DFT results

| formula | space group | system | theory | remark | result |
|---|---|---|---|---|---|
| AlCo4Mn3 | I4/mmm, no. 139 | (101) face, outermost layer a half-occupied layer of Al, subsurface Co | r2SCAN meta-GGA | - | γ_surf 2.68 J m⁻² |
| F6PdZn | R-3, no. 148 | (0001) face, outermost layer a half-occupied layer of Zn, subsurface 3 F | r2SCAN meta-GGA | - | position of filled surface states above the valence band edge 0.97 eV; average surface stress (f_xx + f_yy)/2 (positive in tension) -1.1 N/m |
| argyrodite Ag7PS6 | - | (100) face, outermost layer AgS (out of Ag2S), subsurface Ag (out of Ag2S), Ag, Ag, 4 S, Ag, S, Ag, Ag, 2 P, Ag, Ag, S, Ag, 4 S, Ag, Ag, Ag2S and Ag2S | r2SCAN meta-GGA | - | shift of the outer Ag atoms toward the vacuum, relative to the slab midplane -0.57 angstrom; shift of the outer S atoms toward the vacuum, relative to the slab midplane 0.12 angstrom |
| Ca6O8Sn | Fm-3m, no. 225 | interstitial Sn | HSE06 hybrid DFT | - | ε(4+/2+) − E_v 2.05 eV; E_c − ε(4+/2+) 2.86 eV; ε(2+/0) − E_v 4.11 eV; E_c − ε(2+/0) 0.80 eV; ε(0/-) − E_v 4.88 eV; E_c − ε(0/-) 0.03 eV |
| P14SnZn | Pnma, no. 62 | Ge-for-P substitution, 8d site (0.02, 0.58, 0.85) | HSE06 hybrid DFT | - | ε(+/0) − E_v 0.18 eV; E_c − ε(+/0) 1.71 eV; ε(0/-) − E_v 0.51 eV; E_c − ε(0/-) 1.37 eV |
| As4BaMg5 | P-3m1, no. 164 | interstitial Mg | r2SCAN with HSE06 band edges | further charges may be stable | ε(2+/+) − E_v 1.32 eV; E_c − ε(2+/+) 0.06 eV; ε(+/0) − E_v 1.37 eV; E_c − ε(+/0) 0.02 eV |
| β-Ga2O3 | C2/m, no. 12 | missing O atom, 4i site at (0.16, 0, 0.61) | r2SCAN with HSE06 band edges | further charges may be stable | zero-phonon line for hole capture in charge state 0 2.63 eV; lattice relaxation energy for hole capture by the 0 charge state 1.22 eV; mean energy of the phonons coupled to hole capture by a centre of charge 0 44 meV; S (Huang–Rhys, lower bound) for h⁺ capture at q = 0 27.7; classical barrier for nonradiative hole capture in charge state 0 0.41 eV; photoluminescence peak energy for radiative recombination of a valence-band hole with the defect in charge state 0 1.41 eV |
| InGa2Te3 | C2/m | O on Te's site, site 4i at 0.47 0 0.68 | r2SCAN+rVV10 with HSE06 band edges | further charges may be stable | zero-phonon line for hole capture in charge state -2 1.38 eV; lattice relaxation energy for hole capture by the -2 charge state 0.29 eV; mean energy of the phonons coupled to hole capture by a centre of charge -2 16 meV; S (Huang–Rhys, lower bound) for h⁺ capture at q = -2 18.0; classical barrier for nonradiative hole capture in charge state -2 1.05 eV; photoluminescence peak energy for radiative recombination of a valence-band hole with the defect in charge state -2 1.10 eV |
| HLiO3Se | P212121, no. 19 | (102) face, outermost layer LiHO2, subsurface O | r2SCAN meta-GGA | - | shift of the outer H atoms toward the vacuum, relative to the slab midplane -0.67 angstrom; shift of the outer O atoms toward the vacuum, relative to the slab midplane -0.10 angstrom; shift of the outer Li atoms toward the vacuum, relative to the slab midplane -0.36 angstrom |
| Cd2TeSe | P-4m2 | N on Te's site | r2SCAN+rVV10 with HSE06 band edges | - | ε(0/-) − E_v 0.06 eV; E_c − ε(0/-) 1.29 eV |
| ordered GeTe0.5Se0.5 | Pm, no. 6 | (010) face, outermost layer a half-occupied layer of GeSe, subsurface GeTe | r2SCAN+rVV10 | - | shift of the outer Ge atoms toward the vacuum, relative to the slab midplane -0.14 angstrom; shift of the outer Se atoms toward the vacuum, relative to the slab midplane -0.27 angstrom |
| Ho3PrS6 | P21/m, no. 11 | antisite Ho on the Pr sublattice, at the chemical potential limit most favorable to the defect | r2SCAN with HSE06 band edges | - | defect formation energy at the valence band maximum (q = +2) 0.15 eV; defect formation energy at the valence band maximum (q = +1) 0.58 eV; defect formation energy at the valence band maximum (q = 0) 0.27 eV |
| AlCu2InSe4 | I-4, no. 82 | antisite Cu on the In sublattice | HSE06 hybrid DFT | - | ε(0/-) − E_v 0.32 eV; E_c − ε(0/-) 1.15 eV; ε(-/2-) − E_v 0.94 eV; E_c − ε(-/2-) 0.52 eV |
| W2O3(PO4)2 | Pnma | Cl on O's site, site 4c at 0.49 0.25 0.11 | r2SCAN with HSE06 band edges | further charges may be stable | ε(+/0) − E_v 3.14 eV; E_c − ε(+/0) 0.82 eV |
| AlHfSc2 | P4/mmm, no. 123 | - | r2SCAN meta-GGA | - | μ_0M_s 0.23 T; spin polarization P at the Fermi energy 0.0 % |
| As2O8SrZn2 | P21/c, no. 14 | missing As atom, Wyckoff 4e, x = 0.45, y = 0.7, z = 0.06 | r2SCAN with HSE06 band edges | - | zero-phonon transition energy for electron capture by the q = +1 defect 2.79 eV; Franck–Condon relaxation energy on electron trapping by the +1 charge state 1.98 eV |
| fibrous red P | P-1, no. 2 | substitutional C atom, 2i site at (0.04, 0.1, 0.35) | DD-RSH-CAM | further charges may be stable | ε(0/-) − E_v 1.17 eV; E_c − ε(0/-) 1.33 eV |
| MnPd5S | P4/mmm, no. 123 | (100) face, outermost layer a half-occupied layer of MnPd2, subsurface Pd3S | r2SCAN meta-GGA | - | work function 4.56 eV |
| cubic EuF2 | - | (111) face, outermost layer F, subsurface Eu | r2SCAN meta-GGA | - | local magnetic moment of the topmost Eu atoms 6.77 μB |
| Bi3S2Te | P-3m1, no. 164 | - | r2SCAN+rVV10 | - | atomic volume 30.1 Å3/atom |
| BaZnP2O7 | P-1 | Li on Zn's site | r2SCAN with HSE06 band edges | further charges may be stable | 300 K emission peak width (FWHM) for capture of a CBM electron by the 0 charge state 0.81 eV |
| AlAu2GaY | P4/nmm, no. 129 | - | r2SCAN meta-GGA | - | distance between the nearest gold and gallium atoms 2.47 angstrom; distance between the nearest gold and aluminum atoms 2.56 angstrom; distance between the nearest yttrium and gallium atoms 3.24 angstrom |
| Bi4La3Pt3 | I-43d, no. 220 | (211) face, outermost layer Pt, subsurface Bi | r2SCAN+rVV10 | - | work function 3.87 eV |
| SiC | - | B migration by the interstitial mechanism, 3C, charge +1 | CCSD(T) embedded in RPA+ | The lowest form's or the saddle's largest moves, in the smaller cell and then in HSE06, add up to over 0.8 Å, so HSE06's value is less sure; this method missed its lab check | 3D migration barrier 1.13 eV |